Simulation summary

| Crystal | Space group | Functional | Formation energy from the elements [eV/atom] |
|---|---|---|---|
| C10H10F6ClN2P | No. 12 | r²SCAN+D3(BJ) | -0.7 |